Formula  Space group  System  Functional  Remark  Result
reaction Mo(CH2CHCH2)Cp(CO)2* → Mo(cyclo[CCHCHCHCH])(CH2CHCH2)(CO)2* + H* on Mo(321)  -  -  RPBE//rev-vdW-DF2  an adsorbate's ring lies on the surface, and has nearly left its metal  activation energy (E_a) relative to the adsorbed reactant state 0.99 eV
the transition state of the gas-phase protolysis ScCp2Cl + CH3OH → Sc(CH3O)CpCl + CpH  -  singlet path  ωB97X-D3(BJ)  -  bond-forming H···C distance 1.30 Å; Mayer bond order (MBO) of the H–C bond being formed 0.54
pristine Ru(0001)  -  band of the antisymmetric C-H stretch of CH3 bonded to N (2 modes per cell) at the reacting site after the step NMe2* → MeN=CH2* + H* (earlier: NMe2 is adsorbed alone), 1.0 nm² cell  rev-vdW-DF2  not checked against measurements; the product may have lower forms  infrared intensity per cell for polarization perpendicular to the surface 19 km/mol
zirconium orthosilicate  I4_1/amd  N–N complex (N_O–N_O), charge -1, spin 1/2, about C1 symmetry, nucleus: Zr with 7 O at 2.13 to 2.30 Å and 1 N at 2.16 Å, 2.16 Å from the atom with the most spin  DD-PBE0 on HSE06 geometries  this charge is never the stable one  site spin magnetisation (Voronoi-cell integration) 0.001 electrons